Mg5Sc3 [I4/mmm]; r²SCAN; DOS within ~0.2 eV of E<sub>F</sub>: 0.827 states/eV per atom
RbZn<sub>2</sub>BO<sub>3</sub>Br<sub>2</sub> [R32], V<sub>B</sub><sup>0</sup> center, 36-atom host supercell; r2SCAN+D3(BJ)-ATM; total magnetization of the cell: 3 Bohr magnetons; largest local magnetic moment (spin contribution): 0.888 Bohr magnetons
2H-BaNiO3 [P63/mmc], Zn substituting for Ni, 1 in 6; r²SCAN; total magnetization of the cell: 2 Bohr magnetons; largest local magnetic moment (spin contribution): 0.268 Bohr magnetons
ordered Ba<sub>0.5</sub>Sr<sub>0.5</sub>GaAl [P4mm], H<sub>i</sub><sup>0</sup> center, 24-atom host supercell; GGA-PBEsol; DOS within ~0.4 eV of E<sub>F</sub>: 0.338 states/eV per atom
Sc-Hf-Ni compound ScHfNi, (001)-cut slab, about 8 Å thick, orientation given in the ordered crystal's axes, with lutetium in place of the outermost scandium; GGA-PBEsol (remark: doubtful: the average over energy may be far from the value at the Fermi level itself, and can even change the other way); DOS within ~0.2 eV of E<sub>F</sub>: 1.147 states/eV per atom
scandium zirconium tantalum oxide (ScZrTaO<sub>6</sub>) [P4<sub>2</sub>nm], (100)-oriented surface, 9.6-Å-thick slab; TM (remark: doubtful: it includes the strain energy of another functional's geometry); surface energy σ: 1.3 J/m²
zirconium gallium tin nitride (Zr<sub>4</sub>GaSnN<sub>2</sub>) [P-6m2], Ga<sub>Zr</sub><sup>0</sup> center (site 1 of 2), 32 atoms per supercell, pure elements as reference; HSE (remark: doubtful: it includes the strain energy of another functional's geometry); formation energy: 3.8 eV
Pd-Pt-In compound Pd<sub>2</sub>Pt<sub>6</sub>In [Imm2]; r²SCAN; ρ: 17.77 g/cm³; mean nearest-neighbour (NN) spacing: 2.785 Å; length of lattice vector a: 3.933 Å; unit-cell edge length b: 8.432 Å; unit-cell parameter c: 8.443 Å; mean Pt–neighbor distance (12 nearest neighbors): 2.801 Å